Calculated properties

GGA-PBEsol predicts that tetragonal Sc3Co2Pd [No. 123] (remark: without LO-TO splitting) has a highest Γ-point phonon frequency of 291 cm-1.
Stillinger-Weber (force field) predicts that CdZn3Se3Te [P3m1] (remark: without LO-TO splitting) has a highest Γ-point phonon frequency of 323 cm-1.
PET-OMAD-S (machine-learned potential) predicts that tetragonal ZrTiSi [No. 139] (remark: without LO-TO splitting) has a highest Γ-point phonon frequency of 338 cm-1.
GGA-PBEsol gives monoclinic CsNaZnS2 [No. 15] (remark: without LO-TO splitting) a highest Γ-point phonon frequency of 322 cm-1.
GGA-PBEsol predicts that orthorhombic HfNbN2 [No. 57] (remark: without LO-TO splitting) has a highest Γ-point phonon frequency of 661 cm-1.
PET-OMat-S (machine-learned potential) predicts that tetragonal Sc3Cu2Al [No. 123] (remark: without LO-TO splitting) has a highest Γ-point phonon frequency of 277 cm-1.
PET-OMAD-S (machine-learned potential) predicts that monoclinic BaGaSnSb3 [No. 11] (remark: doubtful: it relaxed to a cell whose proportions differ from the given one's by over 8%; without LO-TO splitting) has a highest Γ-point phonon frequency of 180 cm-1.
GGA-PBEsol gives cubic Hf2Ru6C [No. 225] (remark: without LO-TO splitting) a highest Γ-point phonon frequency of 583 cm-1.
GGA-PBEsol predicts that RuCo2Al [Fm-3m] (remark: without LO-TO splitting) has a highest Γ-point phonon frequency of 323 cm-1.
PET-OMat-S (machine-learned potential) gives Co4InO8 [F-43m] (remark: without LO-TO splitting) a highest Γ-point phonon frequency of 716 cm-1.
SevenNet-l3i5 (machine-learned potential) predicts that monoclinic TiVO4 [No. 11] (remark: without LO-TO splitting) has a highest Γ-point phonon frequency of 922 cm-1.
PET-OMAD-S+D3(BJ) (machine-learned potential) gives In5NP3As [Cm] (remark: without LO-TO splitting) a highest Γ-point phonon frequency of 500 cm-1.
MACE-MPA-0+D3(BJ) (machine-learned potential) gives rhombohedral Cd4HgSe5 [No. 160] (remark: without LO-TO splitting) a highest Γ-point phonon frequency of 191 cm-1.
PET-OMat-S (machine-learned potential) predicts that trigonal Mn2SnF6 [No. 162] (remark: without LO-TO splitting) has a highest Γ-point phonon frequency of 389 cm-1.
GGA-PBEsol gives rhombohedral Zr3C [No. 166] (remark: without LO-TO splitting) a highest Γ-point phonon frequency of 549 cm-1.
GGA-PBEsol predicts that triclinic Ba4Au3 [No. 2] (remark: doubtful: it relaxed to a cell whose proportions differ from the given one's by over 8%; without LO-TO splitting) has a highest Γ-point phonon frequency of 100 cm-1.
PET-OMat-S (machine-learned potential) predicts that LaPd2SbP [P4/nmm] (remark: without LO-TO splitting) has a highest Γ-point phonon frequency of 287 cm-1.
PET-OMAD-S (machine-learned potential) gives trigonal TaWN [No. 156] (remark: without LO-TO splitting) a highest Γ-point phonon frequency of 561 cm-1.
MACE-MPA-0 (machine-learned potential) predicts that tetragonal SrCaSb [No. 139] (remark: without LO-TO splitting) has a highest Γ-point phonon frequency of 198 cm-1.
PET-OMat-S (machine-learned potential) predicts that tetragonal HfCo2Al5 [No. 139] (remark: without LO-TO splitting) has a highest Γ-point phonon frequency of 377 cm-1.
LDA gives rhombohedral BiSb2Te4 [No. 166] (remark: without LO-TO splitting) a highest Γ-point phonon frequency of 139 cm-1.
PET-OMat-S (machine-learned potential) gives orthorhombic Nb2AsP [No. 44] (remark: without LO-TO splitting) a highest Γ-point phonon frequency of 359 cm-1.
EAM (force field) gives tetragonal Ta4PtNi [No. 124] (remark: without LO-TO splitting) a highest Γ-point phonon frequency of 264 cm-1.
PET-MAD-S 1.6 (machine-learned potential) predicts that tetragonal Sc2Ti2Ge2N [No. 139] (remark: without LO-TO splitting) has a highest Γ-point phonon frequency of 677 cm-1.
PET-OMat-S (machine-learned potential) predicts that hexagonal LaAuSi [No. 187] (remark: without LO-TO splitting) has a highest Γ-point phonon frequency of 275 cm-1.
GGA-PBEsol gives hexagonal Y3Ni2CuAl3 [No. 189] (remark: without LO-TO splitting) a highest Γ-point phonon frequency of 296 cm-1.
PET-MAD-S 1.6 (machine-learned potential) predicts that tetragonal IrPtSn4 [No. 123] (remark: without LO-TO splitting) has a highest Γ-point phonon frequency of 175 cm-1.
SevenNet-0 (machine-learned potential) gives orthorhombic Y3RhPd2InSn2 [No. 38] (remark: doubtful: it relaxed to a cell whose proportions differ from the given one's by over 8%; without LO-TO splitting) a highest Γ-point phonon frequency of 169 cm-1.
MACE-MPA-0 (machine-learned potential) predicts that BaSr2Zn [P4/mmm] (remark: without LO-TO splitting) has a highest Γ-point phonon frequency of 96 cm-1.
PET-OMat-S (machine-learned potential) predicts that hexagonal Zr4C2SbS [No. 187] (remark: without LO-TO splitting) has a highest Γ-point phonon frequency of 545 cm-1.
PET-MAD-S 1.6 (machine-learned potential) predicts that CdSn4Se5 [I4/m] (remark: without LO-TO splitting) has a highest Γ-point phonon frequency of 142 cm-1.
GGA-PBEsol predicts that NiCuSn6 [R-3] (remark: without LO-TO splitting) has a highest Γ-point phonon frequency of 235 cm-1.